First-principles data

Calculations on monoclinic NbCrCa2O6 in No. 12 with r²SCAN (remark: doubtful) yield a direction-averaged hole mass mh (harmonic mean) of 6.737 m₀.

Calculations on cubic Mo3Ti in No. 225 (external pressure of 5 GPa) with HSE yield an electronic density of states near the Fermi level (within about 0.2 eV) of 0.653 states/eV per atom and a mean Fermi speed of 6.680 10⁵ m/s.

With GGA-PBEsol, we obtain for trigonal Zn2Cd2S3Se in No. 156 a lowest optical phonon frequency at Γ (imaginary shown as negative) of 34.81 1/cm.

Calculations on tetragonal Ni2CoFe5 in No. 139 (biaxially strained by -2% in the (001) plane) with PBEsol+DMFT yield a highest long-lived on-site d-electron moment in the paramagnetic (PM) phase of 1.649 μB, a largest equal-time local magnetic moment of any d shell of 2.317 μB and a mass enhancement factor of 3.280.

With GGA-PBEsol, we obtain for hexagonal Co7Mn in No. 187 (remark: doubtful) an E_form of 0.02 eV per atom.

With r²SCAN, we obtain for orthorhombic Ga2TiZr5C2 in No. 38 a bulk elastic modulus of 140 GPa.

Calculations on triclinic C6H6AlIO2 in No. 2 with AK13 (remark: doubtful) yield an electron effective mass of 6.30 m₀.

With MACE-MPA-0 (machine-learned potential), we obtain for tetragonal Ga2Ca3O6 in No. 139 a c44 of 56.26 GPa and a polycrystalline Poisson's ratio ν (Hill average) of 0.339.

Calculations on trigonal RaRbF6 in No. 143 with r²SCAN yield an energy relative to the ordered Pm-3 structure of -114.9 meV per atom.

With r²SCAN, we obtain for tetragonal HgCd4Se5 in No. 139 a mean atomic volume of 23.2 Å³/atom.

With WC+SOC, we obtain for Zn3Se2Te in I-4m2 (+1% uniaxial strain along [100]) a direction-averaged hole mass mh (harmonic mean) of 0.138 m₀.

Calculations on CrCu3 in Pmmn (-2% biaxial strain in the (001) plane) with GGA-PBEsol yield an a-axis length of 4.106 Å, a lattice parameter b of 5.131 Å, a cell length c of 4.508 Å, a theoretical density of 8.485 g/cm³, a mean nearest-neighbour distance of 2.516 Å and a distance from copper to the closest atom in its first coordination shell of 2.505 Å.

Calculations on Ba2Sr2Se3Te in Pmmm (+1% biaxial strain in the (001) plane) with GGA-PBEsol yield a mean atomic volume of 35.0 Å³/atom.

With WC, we obtain for tetragonal TiSnO3 in No. 87 (remark: doubtful: it includes the strain energy of another functional's geometry) an E_form of -2.38 eV per atom.

Calculations on KU2Te6 in Immm (+0.75% uniaxial strain along [001]) with DFT-LDA yield an electronic density of states near the Fermi level (within about 0.2 eV) of 1.945 states/eV per atom, a spin polarisation in the vicinity of the Fermi level of 92.73 %, a maximum site-projected spin moment of 1.831 μB, a strain energy Es of 0.081 meV per atom and a σ (uniaxial, tension positive) of 0.217 GPa.

With DFT-LDA, we obtain for Sr3In2O4Te2 in R-3m (at 6 GPa) an electronic density of states near the Fermi level (within about 0.4 eV) of 0.273 states/eV per atom.